Computed values

When melt-quenched amorphous Al–Si–Hf–O–N (22.6 at.% Al, 11.5 at.% Si, 7 at.% Hf, 34.7 at.% O and 24.1 at.% N) is calculated with DFT-r2SCAN (remark: a learned potential made the glass), the εs is 10.8.

When melt-quenched amorphous In25.6Al11.8Zn3.3O59.3 is calculated with r²SCAN with HSE06's shift (remark: a learned potential made the glass), the refractive index n at λ = 633 nm is 1.980.

When melt-quenched amorphous GeAsS (atomic ratio Ge:As:S = 6:19:75) is calculated with r²SCAN+rVV10 (remark: a learned potential made the glass), the mass density (ρ) is 2.632 g/cm3, the elastic modulus is 11.3 GPa, the mean coordination number (MCN) is 2.31, the average bond distance is 2.207 angstrom and the formation energy is -0.0500 eV per atom.

We ran DFT-r2SCAN on amorphous Hf oxynitride with 46% N (remark: a learned potential made the glass) and found that its εs is 23.1.

When melt-quenched amorphous Sc16.7Ta16.7O66.7 is calculated with DFT-r2SCAN (remark: a learned potential made the glass), the εs is 20.2.

We ran DFT-r2SCAN on melt-quenched amorphous GeAsSe (atomic ratio Ge:As:Se = 20:44:36) (remark: a learned potential made the glass) and found that its εs is 13.5.

We ran DFT-r2SCAN on melt-quenched amorphous Hf12.9Ta11.6Ge6.9O68.6 (remark: a learned potential made the glass) and found that its εs is 15.7.

When melt-quenched amorphous Hf–Al–O–N (33.7 at.% Hf, 2.9 at.% Al, 46.2 at.% O and 17.1 at.% N) is calculated with r²SCAN with HSE06's shift (remark: a learned potential made the glass), the computed Eg (Tauc) is 3.86 eV and the refractive index n at λ = 633 nm is 2.279.

We ran r²SCAN+rVV10 on amorphous Sn71In20Ga9 oxide (remark: a learned potential made the glass) and found that its mass density (ρ) is 6.592 g/cm3, its elastic modulus is 128 GPa, its average coordination number of the cations is 5.78, its average bond distance is 2.077 angstrom and its formation energy is -1.77 eV per atom.

When melt-quenched amorphous GeAsTeSe (atomic ratio Ge:As:Te:Se = 34:10:26:30) is calculated with DFT-r2SCAN (remark: a learned potential made the glass), the εs is 17.1.

We ran r²SCAN with HSE06's shift on melt-quenched amorphous Al–La–O–N (43.2 at.% Al, 2.3 at.% La, 27.3 at.% O and 27.3 at.% N) (remark: a learned potential made the glass) and found that its refractive index n at λ = 633 nm is 1.934.

When melt-quenched amorphous B:H (61 at.% B and 39 at.% H, mass density 1.910 g cm⁻³) is calculated with r²SCAN+rVV10 (remark: a learned potential made the glass), the elastic modulus is 189 GPa, the mean coordination number (MCN) is 6.25, the average bond distance is 1.762 angstrom, the formation energy is 0.0864 eV per atom and the P is 16 GPa.

When amorphous silicon-antimony-tellurium (41 at.% Si, 15 at.% Sb and 44 at.% Te) is calculated with r²SCAN with HSE06's shift (remark: a learned potential made the glass; this method failed a lab check: Tauc gap, between like materials), the computed Eg (Tauc) is 0.812 eV.

We ran DFT-r2SCAN on melt-quenched amorphous Hf23.6Pb9.1Si3.6O63.6 (remark: a learned potential made the glass) and found that its εs is 18.3.

When melt-quenched amorphous Si–Ta–O–N (28.5 at.% Si, 7.1 at.% Ta, 43.1 at.% O and 21.2 at.% N) is calculated with DFT-r2SCAN (remark: a learned potential made the glass), the formation energy is -2.187 eV per atom.

We ran a learned potential on melt-quenched amorphous GaGeSeS (atomic ratio Ga:Ge:Se:S = 15:24:52.5:8.5) and found that its mass density (ρ) is 4.347 g/cm3, its number density n is 36.33 atoms/nm³ and its average CN is 2.907.